Simulation summary

Compound	Space group	System	Method	Remark	Result
Cu at the Σ9 (114)[1-10] symmetric tilt grain boundary in fcc Ir	-	0.8 solute atoms per nm²	GGA-PBEsol	the same calculation in r2SCAN missed its lab check; a lower structure may exist	segregation energy at the most stable site, relative to the most stable site in bulk Ir (negative = bound) -0.49 eV
Hf-O bond cleavage in the Hf(OH)3-OY(OH)2(H2O) cluster model of doped or mixed HfO2 by HCl in aqueous solution	-	1 M pre-complexed etchant, +3 explicit H2O, new metal-ligand bond forms first	ωB97M-V/SMD//B3LYP-D4	this method missed its lab check; includes the metal's uptake of water; the metal may hold too few waters; forms with a further bridge, which can be much lower, were left out	ΔG of TS2 vs. separated reactants (Hf–O cleavage, 25 °C) -103.2 kJ mol⁻¹; Gibbs free energy of the product complex relative to the separated reactants at 25 °C -128.8 kJ mol⁻¹
gas-phase dissociation LaEt2(NH2) → LaEt(NH2) + C2H5	-	-	r2SCAN-D4//ωB97X-D3(BJ)	not checked against measurements	dissociation energy at 0 K 2.37 eV
Si(110)–SiO2 interface	-	added O atom (bonded to 2 Si at 1.61 to 1.62 Å with an angle of 162°; 2.0 Å into the Si from the interface) at interstitial O (charge 0; 2.0 Å into the Si from the interface) in a stack	HSE06 ΔSCF	atoms' shifts narrowly missed their lab check; one small model of the interface; includes this model's interface dipole	core-level shift (CLS) of O 1s from its mean binding energy inside the pristine (defect-free) amorphous SiO2 -1.38 eV
low quartz (SiO2)	-	C-N pair (C_Si–N_O), most favourable atomic arrangement for each defect charge	HSE	the supercell may bias an open shell's anisotropy; not checked against measurements	lowest principal value of the force dipole tensor at defect charge q = 0 (positive when it dilates the crystal) -9.1 eV; median of the three elastic dipole tensor eigenvalues for the defect with charge 0 (positive when the crystal tends to expand) -7.6 eV; largest principal value of the elastic dipole tensor in charge state 0 (positive for lattice expansion) -3.0 eV
AlN(10-10) with 1 ML NH2 atop surface Al and 1 ML H atop surface N (one per site)	-	band of the antisymmetric Al-N stretch of NH bonded to three Al (one mode per cell) at the reacting site after the step N-H* + Hf(NEtMe)4 → N-Hf(NEtMe)3* + HNEtMe, 0.9 nm² surface cell	rev-vdW-DF2	the product may have lower forms	harmonic vibrational frequency 669 cm⁻¹
amorphous oxide of In and Ga in the atomic ratio 1:5	-	O atom (bonded to 1 In and 2 Ga; 3.96 Å from the defect) at an O vacancy with one H 4.1 Å away (charge +1; as H on metal; the missing O was bonded to 3 Ga; the metals nearest to the vacant site are Ga at 2.2 Å, Ga at 2.6 Å, Ga at 2.9 Å, Ga at 3.1 Å and Ga at 3.1 Å)	r²SCAN	such values missed their lab check; a learned potential made the glass	oxygen-17 quadrupolar coupling C_Q 5.55 MHz; asymmetry parameter η of the electric field gradient tensor 0.32
the reaction Al(CH3)2* → Al(CH3)* + CH3* on Al/Cu-terminated η2-CuAl(001) (axes b < c < a)	-	-	optB88-vdW//rev-vdW-DF2	this method puts whole depositions too far uphill	ΔrE for separately adsorbed species -0.29 eV
N vacancy close to the Si(001)/Si2N2O interface	-	in a-Si2N2O 3.3 Å from interface 1, at a site bound to 3 Si, Fermi energy at the Si valence-band edge, against the isolated N2 molecule	HSE	one site in one model; not checked against measurements	formation energy of the +1 charge state 3.87 eV; formation energy of the 0 charge state 4.42 eV; formation energy of the -1 charge state 5.46 eV
Si2N2O	Cmc21	P-P pair (P_Si–P_Si), charge state 0	r²SCAN	-	q_Bader(N) for one atom 2.8 Å from the defect center -2.24 e; q_Bader(Si) averaged over 2 atoms 3.1 Å from the defect center 3.12 e; q_Bader(O) for one atom 3.3 Å from the defect center -1.61 e; q_Bader(Si) for one atom 3.5 Å from the defect center 3.11 e; q_Bader(Si) for one atom 3.6 Å from the defect center 3.12 e; q_Bader(N) for one atom 3.7 Å from the defect center -2.29 e
Mo_Al point defect close to the interface of amorphous Al2O3 on amorphous InGaZnO4	-	a-Al2O3 side, 0.6 Å from interface 2, site with 4 O nearest neighbors	HSE	one site in one model; includes a wider rearrangement of the stack; not converged with the cell's size; an unsure charge correction; this method missed its lab check	effective correlation energy U for defect charge q = +2 0.31 eV
amorphous oxide with a metal composition of In:Ga:Zn = 5:1:3	-	O atom (neighbours Zn at 1.91 Å (which has 4 O), Zn at 1.93 Å (4 O), In at 2.12 Å (4 O); 2.85 Å from the defect) at an O vacancy holding two H (charge 0; as two H on metals; the missing O was bonded to 2 In, 1 Ga and 1 Zn; nearest metals Zn at 2.1 Å, Ga at 2.1 Å, In at 2.2 Å, In at 2.3 Å and In at 3.4 Å)	r2SCAN ΔSCF	not checked against measurements; a learned potential made the glass	O 1s core-level binding energy shift relative to the O average in the defect-free film -0.76 eV
surface reaction H2O2* → OOH* + H* on the (111) face of rhodium at an initial methylcyclopentadienyl (MeCp) coverage of 1.9 nm⁻²	-	supercell area of 1.57 nm²	RPBE//rev-vdW-DF2	not checked against measurements; an adsorbed state may be short-lived	ΔrE for separately adsorbed species -0.09 eV
amorphous In-Ga-Zn oxide (In:Ga:Zn = 3:2:1)	-	In atom (bonded to 6 O; 3.66 Å from the defect) at an O vacancy holding one H (charge -1; as H on metal; the missing O was bonded to 1 In, 2 Ga and 1 Zn; nearest metals Ga at 1.8 Å, In at 1.9 Å, Ga at 2.3 Å, Zn at 2.3 Å and Ga at 3.5 Å)	r²SCAN	such values missed their lab check, which had only other elements; a learned potential made the glass; metals trap two of the electrons, and in HSE06 such forms are almost never as stable as charge +1	¹¹⁵In quadrupole coupling C_Q (eQV_zz/h) -118 MHz; asymmetry parameter η of the electric field gradient tensor 0.18
Co_2 on bare wz-ZnO(10-10)	-	putative global minimum, unreacted with the surface	HSE06+D3(BJ)//r2SCAN+rVV10	the same calculation in r2SCAN+rVV10 missed its lab check; rests on an intact structure that is metastable against reacting with the surface	Eb = [n E_adatom/slab − E_cluster/slab − (n − 1) E_slab]/n 0.04 eV; single-atom removal energy, referenced to an isolated adatom on the surface 0.08 eV; average binding energy per atom of the supported cluster, free-atom reference (positive = bound) 2.06 eV
[Ce(C4H5O6)(H2O)6]²⁺ complex in water	-	square antiprismatic, doublet, ligand bound by 1 alcohol OH and 1 carboxyl O, protonated at alcohol O, carboxyl O and coordinated alcohol O; ligand, in any protonation state: L-tartrate	ωB97M-V/SMD//B3LYP-D4 with 12 explicit outer waters	-	total IAO charge of the explicit outer hydration shell 0.51 e